DFT results

Compound, Theory, Remark, Reaction energy (each species adsorbed separately) [eV]
CCC(C)O* → CCCC* + O* on Ru(10-11), optB88-vdW//rev-vdW-DF2, not checked against measurements, -0.49